Simulation summary

According to DFT-r2SCAN, GaAl2PSb2 [Cm] has a conduction-band effective mass of 0.25 m₀. At the revPBE+D3(BJ) level, zinc-blende ZnS (P = 2.5 GPa) shows a conduction-band effective mass of 0.19 m₀. In the lab, ZnS (cubic, F-43m) at ambient pressure shows an electron mass of 0.34 m_e. At the DFT-r2SCAN level, rhombohedral sodium azide (+3% strain applied along the [11-20] axis) (remark: doubtful: the cells may differ in a second way, such as a distortion that only some of them made, so their differences needn't come from the stated change) shows a conduction-band effective mass of 1.04 m₀. According to DFT-r2SCAN, rhombohedral barium metatitanate [R3m] (+3% strain along [0001], no Poisson relaxation) has a conduction-band effective mass of 1.27 m₀. When unstrained BaTiO3 (phase not stated) is measured, the electron mass is 10 m_e (smallest effective mass, slightly oxygen-deficient). According to DFT-PBEsol, cubic aluminium arsenide has a conduction-band effective mass of 0.31 m₀. As measured, it has an electron mass of 0.71 m_e (zinc blende, density-of-states). According to DFT-PBE, magnesium monoxide [Fm-3m] (+1.6% strain along [001], no Poisson relaxation) has a conduction-band effective mass of 0.34 m₀. According to DFT-PBEsol, zinc silicon nitride [R-3m] ((0001) plane strained biaxially by +1.6%, remaining dimensions unchanged) has a conduction-band effective mass of 0.43 m₀. At the DFT-PBEsol level, HfSiC2 [R3m] (remark: doubtful) shows a conduction-band effective mass of 0.43 m₀. At the DFT-PBE level, Al2AsSb [P-4m2] ((001) plane strained biaxially by +0.75%) shows a conduction-band effective mass of 0.15 m₀. At the DFT-PBE level, Sr3Ga3SiGe2H3 [R3] (remark: doubtful) shows a conduction-band effective mass of 0.05 m₀. According to rSCAN, YGaN2 [P3m1] has a conduction-band effective mass of 0.16 m₀. According to WC, KCdP [P4/nmm] has a conduction-band effective mass of 0.11 m₀. According to WC, TiSiC2 [P3m1] (remark: doubtful) has a conduction-band effective mass of 0.26 m₀. At the DFT-PBE level, α-lithium aluminium oxide [R-3m] ((11-20) plane strained biaxially by +1.6%, remaining dimensions unchanged) shows a conduction-band effective mass of 0.50 m₀. At the DFT-PBEsol level, cubic boron monoarsenide (+4.5% strain along [111], no Poisson relaxation) shows a conduction-band effective mass of 0.32 m₀. At the DFT-r2SCAN level, 3C-SiC [F-43m] (+2% uniaxial strain along [110], other dimensions held) shows a conduction-band effective mass of 0.30 m₀. When unstrained SiC (zincblende, F-43m) is measured, the electron mass is 0.31 m_e. According to RPBE, B2AsSb [R3m] (+0.75% strain applied along the [0001] axis) has a conduction-band effective mass of 0.31 m₀. At the DFT-PBEsol level, MgZnTe2 [P3m1] shows a conduction-band effective mass of 0.11 m₀. According to DFT-PBEsol, Cs4I3Br [Im-3m] has a conduction-band effective mass of 0.28 m₀. At the DFT-PBEsol level, InAl2P2As [I-4m2] (remark: doubtful) shows a conduction-band effective mass of 0.33 m₀. At the DFT (LDA) level, HfPtSi [F-43m] ((001) plane strained biaxially by +2.4%, remaining dimensions unchanged) (remark: doubtful) shows a conduction-band effective mass of 1.13 m₀. According to SCC-DFTB (tight binding), hexagonal diamond Si [P63/mmc] (at 2 GPa) has a conduction-band effective mass of 0.12 m₀. When Si (phase not stated) at ambient pressure is measured, the electron mass is 0.19 m_e (lowest value of the anisotropic mass). According to DFT-PBE, B2NP [P3m1] (+1.5% biaxial strain in the (0001) plane, other dimensions held) (remark: doubtful) has a conduction-band effective mass of 0.43 m₀. According to DFT-PBE, Al2AsP [P-4m2] has a conduction-band effective mass of 0.30 m₀. According to DFT-PBEsol, wurtzite AlN [P63mc] (-1% biaxial strain in the (0001) plane) has a conduction-band effective mass of 0.30 m₀. At the WC level, B3 beryllium selenide shows a conduction-band effective mass of 0.34 m₀. At the MS2 level, zinc-blende GaP [F-43m] (at 2 GPa) shows a conduction-band effective mass of 0.33 m₀. Experimentally, GaP (F-43m) has an electron mass of 0.25 m_e (n-type, cyclotron mass, B along [100], pulsed-field cyclotron resonance). At the rSCAN level, antifluorite dirubidium sulfide shows a conduction-band effective mass of 0.35 m₀. At the revPBE level, Sn3Si5 [P-43m] shows a conduction-band effective mass of 0.18 m₀. According to DFT-PBE, Cd2SSe [P-4m2] ((001) plane strained biaxially by -2.4%, remaining dimensions unchanged) has a conduction-band effective mass of 0.09 m₀. According to r²SCAN+rVV10, 2H-SnS2 [P-3m1] has a conduction-band effective mass of 0.42 m₀. According to WC, disodium telluride [Fm-3m] ((001) plane strained biaxially by -2.4%) has a conduction-band effective mass of 0.22 m₀.